Simulation summary

surface reaction CCCC_ads → CCC_ads + C_ads over Ir(211) by rev-vdW-DF2 (remark: this method missed its lab check) => intrinsic activation energy of the surface step, from the adsorbed reactant 1.19 eV
gas-phase dissociative ionization e⁻ + MoCl4(PMe3)2 → MoCl3(PMe3)2⁺ + Cl + 2 e⁻ by ωB97M-V//ωB97X-D3(BJ) (remark: not checked against measurements) => 0 K thermochemical limit for the reaction 9.24 eV
the Σ51 (551)[1-10] symmetric tilt grain boundary in rock-salt MgO by DFT-r2SCAN (remark: not checked against measurements; a lower structure may exist) => GB energy 1.924 J m⁻², V_exc/A 0.32 Å
decomposition of adsorbed SiH3SiH2 to adsorbed SiH3 and adsorbed SiH2 on the Mo(110) surface by optB88-vdW//rev-vdW-DF2 (remark: not checked against measurements) => surface reaction energy ΔE, each adsorbate in its own cell -1.53 eV
amorphous In2O3, O atom (bonded to 4 In; to 3 In without the defect; 3.33 Å from the defect) at an O vacancy (charge 0; the missing O was bonded to 3 In; nearest metals In at 1.8 Å, In at 1.8 Å, In at 2.5 Å, In at 3.4 Å and In at 3.7 Å) by HSE06 on r²SCAN geometries (remark: such values missed their lab check; a learned potential made the glass) => ¹⁷O NMR quadrupolar coupling parameter C_Q 3.85 MHz
NH3 attack on a Si(OSiH3)2F-OSiH3 cluster representing SiO2 with Si–O bond rupture in aqueous medium, with 3 extra explicit water molecules and 1 M etchant, via an associative route by B3LYP-D4/C-PCM (remark: this method missed its lab check) => Gibbs free energy increase at 25 °C between the two points that define the ωB97M-V barrier 91.4 kJ mol⁻¹
cyclo[CH2CH2CHCHCH] adsorbed on Al-terminated RuAl(100) by rev-vdW-DF2 => closest C(ads)–Al(surf) contact 2.23 Å, largest C-C bond length inside the adsorbate 1.56 Å
ε-CoSi, Co-site W by DFT-r2SCAN (remark: not checked against measurements) => lowest principal value of the force dipole tensor (positive when it dilates the crystal) 17.4 eV, P_2, elastic dipole tensor eigenvalue with P_1 ≤ P_2 ≤ P_3 (positive for expansion) 17.4 eV, maximum eigenvalue of the elastic dipole tensor P_ij (positive = expansive) 19.5 eV
the reaction CoCp(CO)2* → Co(CO)2* + (Cp)* on Si-terminated CoSi2(111) by RPBE//rev-vdW-DF2 (remark: DFT didn't follow the whole path) => intrinsic activation energy of the surface step, from the adsorbed reactant 0.81 eV, E_a,app (from the gas-phase reactant) 0.86 eV
P-doped amorphous SiO2 (PSG) with eight Si atoms for every P atom (simulation cell Si32P4O74), reaction Si-O + HCl → Si-Cl + H-O of one molecule with one Si-O bond, host alone without the guest molecule, one representative 1.61 Å bond in a 158° Si–O–Si linkage, with 4 O ligands on the Si to be attacked and 2 Si on the leaving O by r²SCAN+rVV10 (remark: the glass is a bond-switching model) => atoms-in-molecules (AIM) charge on the Si undergoing attack 3.27 e, leaving O Bader charge -1.64 e
Sn-doped monoclinic Hf0.5Zr0.5O2 (P21/c) with 37.5% of cation sites substituted, fully relaxed Sn12Hf10Zr10O64 supercell, one special quasi-random structure by r²SCAN+rVV10 (remark: the monoclinic phase is strongly distorted) => mean static dielectric constant at fixed strain 21.0, lowest principal clamped static permittivity ε^S 14.5, middle principal static relative permittivity at fixed strain 20.5, highest principal static relative permittivity at constant strain 27.9
RuO2/o-HfO2/RuO2 stack in short circuit ((001)-oriented Pca2_1 film, O-terminated (100) electrodes), 8 cation planes thick, rutile RuO2 strained to fit the film, abrupt single-domain model, polarization counted from cubic fluorite by HSE06 band edges on the r²SCAN+rVV10 line-up (remark: this method missed its lab check; an electrode reconstructed; sensitive to spin) => Φ_n (P pointing away from the interface) 4.50 eV, electron Schottky barrier height with polarization pointing toward the interface 2.79 eV, depth of the valence-band maximum below the electrode Fermi level (P away from the interface) 1.60 eV, hole Schottky barrier height with polarization pointing toward the interface 3.31 eV
amorphous indium gallium zinc oxide with an atomic ratio of In:Ga:Zn = 3:1:1, In atom (bonded to 5 O at 2.09 to 2.24 Å), pristine, quenched model 2 by LAK on r²SCAN geometries (remark: such values missed their lab check, which had only other elements; a learned potential made the glass) => ¹¹⁵In NMR quadrupolar coupling parameter C_Q 262 MHz
gas-phase protolysis CoCp2 + HCl → CoCpCl + CpH by transition-state theory with Eckart tunneling on PBE0-D3(BJ)//ωB97X-D3(BJ) (remark: the same calculation in ωB97M-V missed its lab check on rates; a lower saddle may exist; needs a change of spin, so may be far slower; a path in another spin may be far faster) => base-10 logarithm of the bimolecular rate constant (cm³ molecule⁻¹ s⁻¹) on the doublet potential energy surface at 100 °C in the high-pressure limit -26.7, base-10 logarithm of the bimolecular rate constant (cm³ molecule⁻¹ s⁻¹) on the doublet potential energy surface at 200 °C in the high-pressure limit -23.8, base-10 logarithm of the bimolecular rate constant (cm³ molecule⁻¹ s⁻¹) on the doublet potential energy surface at 300 °C in the high-pressure limit -21.9, base-10 logarithm of the bimolecular rate constant (cm³ molecule⁻¹ s⁻¹) on the doublet potential energy surface at 400 °C in the high-pressure limit -20.6
amorphous HfO2 surface bearing 6.7 OH groups per nm², reaction ethanedithiol → C2H5S2* + H* (by S-H scission; ethanedithiol = 1,2-ethanedithiol), in-plane cell area 1.19 nm², pressure of the gas 10 Pa by transition-state theory on r²SCAN+rVV10 (remark: this method missed its lab check on sticking probabilities; one patch of a glass that a learned potential made; the product can fall back, so it assumes a further step that takes 1 s; with estimated vibrations) => common logarithm of the net per-site reaction rate in s⁻¹ at 150 °C, competition from other reactions ignored -3.3, common logarithm of the net per-site reaction rate in s⁻¹ at 250 °C, competition from other reactions ignored -5.1, common logarithm of the net per-site reaction rate in s⁻¹ at 350 °C, competition from other reactions ignored -6.5, common logarithm of the net per-site reaction rate in s⁻¹ at 450 °C, competition from other reactions ignored -7.5
wurtzite AlN with Ca on 16.7% of the cation sites and Ge on 16.7% of the cation sites, stress-free, one quasi-random Al32Ca8Ge8N48 cell, single domain by DFT-PBEsol (remark: not checked against measurements) => e33 1.24 C/m², e31 -0.57 C/m², e15 -0.38 C/m², e31,f -1.03 C/m²